Simulation summary

Within r2SCAN, F occupying the oxygen site in amorphous 1:4:1 In-Ga-Zn oxide (charge +1, as a fluoride ion, with F bonded to Ga at 1.88 Å, Ga at 1.89 Å) (remark: a learned potential made the glass) is found to have a highest harmonic wavenumber of the defect with the host atoms frozen of 505 1/cm and a QTAIM charge of that F atom of -0.77 e. chlorine interstitial defect in a-In-Zn-O, In/Zn = 1/2 (charge -1, as a chloride ion, with Cl bonded to Zn at 2.26 Å, Zn at 2.63 Å, Zn at 2.83 Å, In at 2.87 Å) was studied in r2SCAN (remark: a learned potential made the glass), where its highest harmonic wavenumber of the defect with the host atoms frozen equals 253 1/cm and its QTAIM charge of that Cl atom equals -0.67 e. chlorine interstitial (Cl_i) in a-In-Ga-Zn-O with In:Ga:Zn = 1:3:2 (charge -1, as a chloride ion, with Cl bonded to Zn at 2.37 Å, Ga at 2.60 Å, In at 2.89 Å) was studied in r2SCAN (remark: a learned potential made the glass), where its highest harmonic wavenumber of the defect with the host atoms frozen equals 252 1/cm and its QTAIM charge of that Cl atom equals -0.69 e. fluorine interstitial (F_i) in low-density amorphous InGaZnO₄, density 5.53 g/cc (charge -1, as a fluoride ion, with F bonded to Zn at 2.13 Å, In at 2.16 Å, In at 2.38 Å) was studied in r2SCAN (remark: a learned potential made the glass), where its highest harmonic wavenumber of the defect with the host atoms frozen equals 376 1/cm and its QTAIM charge of that F atom equals -0.80 e. Within r2SCAN, chlorine interstitial (Cl_i) in a-In-Ga-Zn-O with In:Ga:Zn = 3:1:1 (charge -1, as a chloride ion, with Cl bonded to In at 2.67 Å, In at 2.85 Å, In at 2.90 Å) (remark: a learned potential made the glass) is found to have a highest harmonic wavenumber of the defect with the host atoms frozen of 220 1/cm and a QTAIM charge of that Cl atom of -0.69 e. Within r2SCAN, the N_O defect in amorphous In₂O₃ (charge -1, as a nitride ion, with N bonded to In at 2.05 Å, In at 2.09 Å, In at 2.14 Å, In at 2.26 Å) (remark: a learned potential made the glass) is found to have a highest harmonic wavenumber of the defect with the host atoms frozen of 697 1/cm and a QTAIM charge of that N atom of -1.54 e. F occupying the oxygen site in amorphous 1:3:6 In-Ga-Zn oxide (charge +1, as a fluoride ion, with F bonded to Zn at 1.98 Å, Zn at 2.04 Å, Zn at 2.23 Å) was studied in r2SCAN (remark: a learned potential made the glass), where its highest harmonic wavenumber of the defect with the host atoms frozen equals 398 1/cm and its QTAIM charge of that F atom equals -0.79 e. Within r2SCAN, an interstitial H2O (molecular or as 2 OH) in a-In-Ga-Zn-O with In:Ga:Zn = 5:1:6 (charge 0, as two hydroxyls, with O bonded to In at 2.16 Å, In at 2.23 Å, Zn at 2.42 Å, and O bonded to In at 2.17 Å, Zn at 2.19 Å, In at 2.25 Å) (remark: a learned potential made the glass) is found to have a highest harmonic wavenumber of the defect with the host atoms frozen of 3526 1/cm and an average Bader effective charge of the O in question of -1.28 e. F occupying the oxygen site in amorphous 2:3:1 In-Ga-Zn oxide (charge -1, as a fluoride ion, with two electrons trapped near it, with F bonded to Ga at 1.92 Å, In at 2.13 Å) was studied in r2SCAN (remark: a learned potential made the glass; in a larger cell the conduction band may take its electrons), where its highest harmonic wavenumber of the defect with the host atoms frozen equals 451 1/cm and its QTAIM charge of that F atom equals -0.79 e. Cl occupying the oxygen site in amorphous 1:2:1 In-Ga-Zn oxide (charge -1, as a chloride ion, with two electrons trapped near it, with Cl bonded to Zn at 2.34 Å, Ga at 2.41 Å) was studied in r2SCAN (remark: a learned potential made the glass; in a larger cell the conduction band may take its electrons), where its highest harmonic wavenumber of the defect with the host atoms frozen equals 252 1/cm and its QTAIM charge of that Cl atom equals -0.66 e. an interstitial H2O (molecular or as 2 OH) in a-In-Ga-Zn-O with In:Ga:Zn = 4:2:3 (charge 0, as two hydroxyls, with O bonded to Zn at 2.00 Å, In at 2.28 Å, In at 2.30 Å, and O bonded to Ga at 1.92 Å, In at 2.25 Å) was studied in r2SCAN (remark: a learned potential made the glass), where its highest harmonic wavenumber of the defect with the host atoms frozen equals 3708 1/cm and its average Bader effective charge of the O in question equals -1.26 e. Within r2SCAN, oxygen interstitial defect in a-In-Ga-O, In/Ga = 1/5 (charge -2, as an oxide ion, with O bonded to Ga at 1.87 Å, In at 2.12 Å, In at 2.18 Å) (remark: a learned potential made the glass) is found to have a highest harmonic wavenumber of the defect with the host atoms frozen of 588 1/cm and a QTAIM charge of that O atom of -1.29 e. one F atom replacing one O atom in amorphous Ga-Zn oxide (Ga:Zn atomic ratio 1:1) (charge +1, as a fluoride ion, with F bonded to Ga at 2.00 Å, Zn at 2.03 Å, Zn at 2.06 Å) was studied in r2SCAN (remark: a learned potential made the glass), where its highest harmonic wavenumber of the defect with the host atoms frozen equals 377 1/cm and its QTAIM charge of that F atom equals -0.79 e. Within r2SCAN, F occupying the oxygen site in amorphous 4:1:1 In-Ga-Zn oxide (charge +1, as a fluoride ion, with F bonded to In at 2.21 Å, In at 2.25 Å, In at 2.54 Å, In at 2.57 Å) (remark: a learned potential made the glass) is found to have a highest harmonic wavenumber of the defect with the host atoms frozen of 333 1/cm and a QTAIM charge of that F atom of -0.81 e. Within r2SCAN, one F atom replacing one O atom in amorphous In-Zn oxide (In:Zn atomic ratio 1:5) (charge +1, as a fluoride ion, with F bonded to Zn at 1.98 Å, Zn at 2.05 Å, Zn at 2.13 Å, In at 2.46 Å) (remark: a learned potential made the glass) is found to have a highest harmonic wavenumber of the defect with the host atoms frozen of 426 1/cm and a QTAIM charge of that F atom of -0.80 e. one F atom replacing one O atom in amorphous Ga-Zn oxide (Ga:Zn atomic ratio 2:1) (charge -1, as a fluoride ion, with two electrons trapped near it, with F bonded to Ga at 1.94 Å, Ga at 2.04 Å) was studied in r2SCAN (remark: a learned potential made the glass), where its highest harmonic wavenumber of the defect with the host atoms frozen equals 414 1/cm and its QTAIM charge of that F atom equals -0.80 e. F occupying the oxygen site in amorphous 2:2:1 In-Ga-Zn oxide (charge +1, as a fluoride ion, with F bonded to In at 2.15 Å, In at 2.23 Å, In at 2.28 Å) was studied in r2SCAN (remark: a learned potential made the glass), where its highest harmonic wavenumber of the defect with the host atoms frozen equals 384 1/cm and its QTAIM charge of that F atom equals -0.80 e. oxygen interstitial defect in a-In-Zn-O, In/Zn = 2/1 (charge -2, as an oxide ion, with O bonded to In at 2.11 Å, In at 2.19 Å, In at 2.24 Å, In at 2.30 Å) was studied in r2SCAN (remark: a learned potential made the glass), where its highest harmonic wavenumber of the defect with the host atoms frozen equals 560 1/cm and its QTAIM charge of that O atom equals -1.29 e. Within r2SCAN, fluorine interstitial defect in a-In-Ga-O, In/Ga = 3/1 (charge -1, as a fluoride ion, with F bonded to Ga at 1.95 Å, In at 2.33 Å) (remark: a learned potential made the glass) is found to have a highest harmonic wavenumber of the defect with the host atoms frozen of 404 1/cm and a QTAIM charge of that F atom of -0.82 e. F occupying the oxygen site in amorphous 5:1:3 In-Ga-Zn oxide (charge -1, as a fluoride ion, with two electrons trapped near it, with F bonded to Zn at 1.97 Å, Zn at 1.99 Å) was studied in r2SCAN (remark: a learned potential made the glass; in a larger cell the conduction band may take its electrons), where its highest harmonic wavenumber of the defect with the host atoms frozen equals 408 1/cm and its QTAIM charge of that F atom equals -0.81 e. F on O's site in amorphous In-Ga oxide (In:Ga = 1:2) (charge -1, as a fluoride ion, with two electrons trapped near it, with F bonded to Ga at 1.85 Å, In at 2.31 Å, In at 2.37 Å) was studied in r2SCAN (remark: a learned potential made the glass; in a larger cell the conduction band may take its electrons), where its highest harmonic wavenumber of the defect with the host atoms frozen equals 486 1/cm and its QTAIM charge of that F atom equals -0.79 e. Within r2SCAN, N occupying the oxygen site in amorphous 2:1:1 In-Ga-Zn oxide (charge -1, as a nitride ion, with N bonded to Zn at 1.86 Å, Zn at 1.88 Å, In at 2.06 Å, In at 2.08 Å) (remark: a learned potential made the glass) is found to have a highest harmonic wavenumber of the defect with the host atoms frozen of 684 1/cm and a QTAIM charge of that N atom of -1.50 e. one F atom replacing one O atom in amorphous In-Ga oxide (In:Ga atomic ratio 2:1) (charge -1, as a fluoride ion, with two electrons trapped near it, with F bonded to In at 2.23 Å, In at 2.32 Å, In at 2.33 Å) was studied in r2SCAN (remark: a learned potential made the glass; in a larger cell the conduction band may take its electrons), where its highest harmonic wavenumber of the defect with the host atoms frozen equals 340 1/cm and its QTAIM charge of that F atom equals -0.81 e. chlorine interstitial defect in a-In-Zn-O, In/Zn = 1/1 (charge -1, as a chloride ion, with Cl bonded to Zn at 2.33 Å, Zn at 2.48 Å, Zn at 2.48 Å, In at 2.90 Å) was studied in r2SCAN (remark: a learned potential made the glass), where its highest harmonic wavenumber of the defect with the host atoms frozen equals 271 1/cm and its QTAIM charge of that Cl atom equals -0.67 e. Within r2SCAN, one added water molecule (whole or as two hydroxyls) in amorphous Ga-Zn oxide (Ga:Zn = 1:2) (charge 0, as two hydroxyls, with O bonded to Ga at 1.90 Å, Zn at 2.02 Å, Zn at 2.43 Å, and O bonded to Zn at 1.96 Å, Zn at 1.97 Å) (remark: a learned potential made the glass) is found to have a highest harmonic wavenumber of the defect with the host atoms frozen of 3387 1/cm and an average Bader effective charge of the O in question of -1.31 e. Cl on O's site in amorphous In-Ga-Zn oxide (In:Ga:Zn = 1:1:2) (charge -1, as a chloride ion, with two electrons trapped near it, with Cl bonded to Zn at 2.37 Å, Zn at 2.42 Å, Zn at 2.85 Å) was studied in r2SCAN (remark: a learned potential made the glass; in a larger cell the conduction band may take its electrons), where its highest harmonic wavenumber of the defect with the host atoms frozen equals 231 1/cm and its QTAIM charge of that Cl atom equals -0.68 e. one F atom replacing one O atom in amorphous In-Zn oxide (In:Zn atomic ratio 5:1) (charge +1, as a fluoride ion, with F bonded to In at 2.17 Å, In at 2.18 Å, In at 2.32 Å) was studied in r2SCAN (remark: a learned potential made the glass), where its highest harmonic wavenumber of the defect with the host atoms frozen equals 400 1/cm and its QTAIM charge of that F atom equals -0.80 e. oxygen interstitial defect in a-Ga-Zn-O, Ga/Zn = 1/5 (charge -2, as an oxide ion, with O bonded to Zn at 1.96 Å, Zn at 1.99 Å, Zn at 2.00 Å, Zn at 2.06 Å) was studied in r2SCAN (remark: a learned potential made the glass), where its highest harmonic wavenumber of the defect with the host atoms frozen equals 506 1/cm and its QTAIM charge of that O atom equals -1.28 e. the F_O defect in amorphous Ga₂O₃ (charge +1, as a fluoride ion, with F bonded to Ga at 1.93 Å, Ga at 2.20 Å) was studied in r2SCAN (remark: a learned potential made the glass), where its highest harmonic wavenumber of the defect with the host atoms frozen equals 390 1/cm and its QTAIM charge of that F atom equals -0.81 e. an interstitial H2O (molecular or as 2 OH) in a-In-Ga-Zn-O with In:Ga:Zn = 2:1:2 (charge 0, as two hydroxyls, with O bonded to In at 2.11 Å, In at 2.22 Å, and O bonded to Ga at 1.85 Å, In at 2.16 Å) was studied in r2SCAN (remark: a learned potential made the glass), where its highest harmonic wavenumber of the defect with the host atoms frozen equals 3214 1/cm and its average Bader effective charge of the O in question equals -1.30 e. an interstitial H2O (molecular or as 2 OH) in a-In-Ga-Zn-O with In:Ga:Zn = 2:1:3 (charge 0, as two hydroxyls, with O bonded to Zn at 1.92 Å, Zn at 2.01 Å, In at 2.25 Å, and O bonded to Zn at 1.92 Å, Zn at 2.06 Å, Zn at 2.20 Å) was studied in r2SCAN (remark: a learned potential made the glass), where its highest harmonic wavenumber of the defect with the host atoms frozen equals 3738 1/cm and its average Bader effective charge of the O in question equals -1.27 e. Within r2SCAN, one Cl atom replacing one O atom in amorphous In-Ga oxide (In:Ga atomic ratio 1:1) (charge -1, as a chloride ion, with two electrons trapped near it, with Cl bonded to In at 2.72 Å, In at 2.94 Å, In at 3.00 Å) (remark: a learned potential made the glass; the ion has left its site, so it's more like an interstitial near a neutral vacancy) is found to have a highest harmonic wavenumber of the defect with the host atoms frozen of 232 1/cm and a QTAIM charge of that Cl atom of -0.71 e.